DFT results

r2SCANh predicts that wolframite-type MnMoO4 has an E_form of -2.17 eV per atom. In the lab, MnMoO4 (monoclinic, C2/m) shows a formation enthalpy of -1191.6 kJ/mol (298 K).
HSE06 gives Tb2CuGe4O12 in P-1 (remark: 4f levels left out) a calculated minimum vertical gap between the valence and conduction bands of 4.49 eV and a calculated band gap in the presence of spin-orbit coupling of 4.42 eV.